Simulation summary

optB86b-vdW predicts that Ta substituting for Yb in YbOs2 in P63/mmc (1 in 12) has a density of states within about 0.4 eV of the Fermi level of 0.952 states/eV per atom. DFT-r2SCAN gives a neutral Au vacancy in Mg2RhAu in Fm-3m (32-atom cell) a density of states within about 0.4 eV of the Fermi level of 0.357 states/eV per atom.